{"compound": "diamond cubic Si", "space_group": "Fd-3m", "system": "N on Si's site, charge 0, spin 1/2, about C3v symmetry, nucleus: Si with 4 Si at 2.35 to 2.36 Å, 5.83 Å from the atom with the most spin, mean of 3 alike", "method": "r2SCAN on HSE06 geometries", "remark": "the isotropic part lacks core polarization", "²⁹Si isotropic hyperfine coupling constant [MHz]": -18.7, "anisotropic ²⁹Si hyperfine constant b (A∥ = a + 2b) [MHz]": -2.00}
{"compound": "4H-SiC", "system": "defect pair of an interstitial oxygen atom and a substitutional boron impurity at the carbon site, 4H polytype, charge +2, spin 1/2, on the quasi-cubic site of C, about Cs symmetry, nucleus: Si with 3 C at 1.84 to 1.86 Å and 1 B at 1.96 Å, 1.96 Å from the atom with the most spin, mean of 2 alike", "method": "DFT-HSE06", "remark": "the isotropic part lacks core polarization", "²⁹Si isotropic hyperfine coupling constant [MHz]": -12.4, "anisotropic ²⁹Si hyperfine constant b (A∥ = a + 2b) [MHz]": -20.7}
{"compound": "alpha-quartz SiO2", "space_group": "P3221", "system": "As on Si's site next to Mg on Si's site, charge 0, spin 1/2, about C1 symmetry, nucleus: Si with 4 O at 1.61 Å, 1.61 Å from the atom with the most spin", "method": "PBEsol on HSE06 geometries", "remark": "HSE06, which gave the structure, may spread the hole too far; the isotropic part lacks core polarization", "²⁹Si isotropic hyperfine coupling constant [MHz]": 19.2, "anisotropic ²⁹Si hyperfine constant b (A∥ = a + 2b) [MHz]": 0.83}
{"compound": "β-Si3N4", "system": "defect pair of an interstitial oxygen atom and a substitutional aluminum impurity at the silicon site, charge 0, spin 1/2, about C1 symmetry, nucleus: Si with 4 N at 1.71 to 1.81 Å, 2.67 Å from the atom with the most spin", "method": "DD-PBE0 on HSE06 geometries", "remark": "the isotropic part lacks core polarization", "²⁹Si isotropic hyperfine coupling constant [MHz]": -21.4, "anisotropic ²⁹Si hyperfine constant b (A∥ = a + 2b) [MHz]": -2.74}
{"compound": "Si2N2O", "space_group": "Cmc21", "system": "Sb on Si's site, charge 0, spin 1/2, about C1 symmetry, nucleus: Si with 1 O at 1.64 Å and 3 N at 1.71 to 1.73 Å, 3.09 Å from the atom with the most spin", "method": "DD-PBE0 on HSE06 geometries", "remark": "the isotropic part lacks core polarization", "²⁹Si isotropic hyperfine coupling constant [MHz]": 10.5, "anisotropic ²⁹Si hyperfine constant b (A∥ = a + 2b) [MHz]": -0.90}
{"compound": "InGaZnO4", "space_group": "P2/m", "system": "defect pair of a vacant indium site and a substitutional silicon impurity at the gallium site, Ga and Zn ordered in rows, charge -1, spin 1/2, on the In site with 6 O at a mean 2.19 Å, about C1 symmetry, nucleus: Si with 4 O at 1.62 to 1.68 Å, part of the defect, 3.82 Å from the atom with the most spin", "method": "DD-PBE0 on HSE06 geometries", "remark": "the isotropic part lacks core polarization", "²⁹Si isotropic hyperfine coupling constant [MHz]": 0.20, "anisotropic ²⁹Si hyperfine constant b (A∥ = a + 2b) [MHz]": -0.27}